DFT results

Re (P63/mmc), Zn impurity
functional: PBEsol on r2SCAN geometries
remark: the same calculation in r2SCAN missed its lab check on differences between solutes
equilibrium activation enthalpy of vacancy-assisted diffusion, with its most stable site as the zero of energy: 5.12 eV